Simulation summary

DFT-HSE06 gives Mg2O6ScTa [R3, no. 146] a calculated band-gap energy of 6.1 eV.
PET-MAD-S 1.6+D3(BJ) (machine-learned potential) predicts that AgBr6Cs2Cu [I4/mmm, no. 139] (remark: without LO-TO splitting) has a maximum zone-center phonon frequency (no LO-TO splitting) of 247 cm⁻¹.
DFT-r2SCAN gives Ni8W [I4/mmm, no. 139] a DOS within ~0.2 eV of E_F of 1.180 states/eV per atom.
DFT-PBEsol predicts that Al4Co5Ru [P4/mmm, no. 123] (at 5 GPa) (remark: doubtful) has an optical constant n at 589 nm of 3.131 and an extinction coefficient at 589 nm of 3.651.
r2SCAN+rVV10 gives MoPd3Si5 [P3m1, no. 156] a calculated band-gap energy of 0.0 eV.
DFT-PBEsol gives O8Sc2TaV [Amm2, no. 38] a formation energy per atom of -3.0 eV per atom.
DFT (LDA) predicts that Bi2ITe [R-3m, no. 166] (-1.6% biaxial strain in the (0001) plane) has a cell volume per atom of 35 Å^3/atom.
HSE06+D3 gives ClF5 [Cmc21] a calculated band-gap energy of 5.7 eV.
DFT-r2SCAN predicts that orthorhombic ZnGeN2 [Pna21] (+2% uniaxial strain along [001]) has a directional harmonic mean hole mass ⟨1/m_h*⟩⁻¹ of 0.524 m_0, an elastic strain energy of 4.690 meV per atom and a σ (uniaxial, tension positive) of 6.696 GPa.
DFT-r2SCAN predicts that Cu2HPSe4 [P1, no. 1] (on the lattice of Cu2HPS4) has a directional harmonic mean hole mass ⟨1/m_h*⟩⁻¹ of 0.278 m_0.
SG4 gives Cu4SSe3Te4Y4 [Pm, no. 6] (remark: doubtful: it includes the strain energy of another functional's geometry) a formation energy per atom of -1.0 eV per atom.
DFT-PBEsol gives SrIn2CdCl6 [R3] (on the lattice of CaIn2CdCl6) an avg. NN distance r_NN of 2.698 Å and an average Sr-site bond length (6 nearest neighbors) of 2.799 Å.
PET-MAD-S 1.6 (machine-learned potential) predicts that Al5RuTi4 [P4/mmm, no. 123] has a formation energy per atom of -0.5 eV per atom.
DFT-PBEsol gives Ti4CoPd [P4/mmm] a K_0 of 157 GPa.
DFT (LDA) gives K2CrSe2 [Ibam] (remark: not the ground state) a magnetic moment of 0.8 μB/atom.
r2SCAN-L gives magnesium pyroarsenate (Mg2As2O7) [P-1, no. 2] a directional harmonic mean hole mass ⟨1/m_h*⟩⁻¹ of 4.315 m_0 and an optical transition energy (median) of 10.06 eV.
DFT (LDA) gives MnNi3Pd3Pt [P-4m2, no. 115] (remark: doubtful) a magnetic moment of 0.7 μB/atom.
DFT-HSE06 predicts that BiNaRb2 [P63/mmc, no. 194] has an elastic stiffness c33 of 18.57 GPa, an elastic stiffness c44 of 6.95 GPa, an isotropic Poisson ratio (VRH) of 0.235, a polycrystalline P-wave velocity of 2.407 km s⁻¹, a transverse acoustic velocity v_T in polycrystalline form of 1.416 km s⁻¹ and a Θ_D (elastic) of 132.4 K.
QSGW gives BaBiHgNa [F-43m, no. 216] (+1.5% biaxial strain in the (111) plane, other dimensions held) a calculated minimum direct band gap of 1.280 eV.
DFT-r2SCAN predicts that MAX-phase CGaMo2 has a formation energy per atom of -0.2 eV per atom.
r2SCAN+D3(BJ) gives C7H5As [Pc, no. 7] a CBM effective mass of 1.91 m_0.
MACE-MPA-0 (machine-learned potential) predicts that Co6Pd2SbSn3 [Pmm2, no. 25] has a polycrystalline shear modulus in the Voigt-Reuss-Hill approximation of 40.33 GPa, a Hill Young's modulus E_H of 107.8 GPa, an isotropic Poisson ratio (VRH) of 0.337, a polycrystalline P-wave velocity of 4.308 km s⁻¹, a transverse acoustic velocity v_T in polycrystalline form of 2.137 km s⁻¹ and a Θ_D (elastic) of 281.2 K.
DFT-PBEsol gives Sc3TlC [Pm-3m] a polycrystalline shear modulus in the Voigt-Reuss-Hill approximation of 88.87 GPa, a Hill Young's modulus E_H of 208.6 GPa, an elastic stiffness c11 of 235.3 GPa, an elastic stiffness c12 of 42.10 GPa, an elastic stiffness c44 of 84.06 GPa and an isotropic Poisson ratio (VRH) of 0.174.
DFT-r2SCAN gives Br5Li2Ni [Cm, no. 8] a largest local magnetic moment (spin contribution) of 0.726 Bohr magnetons.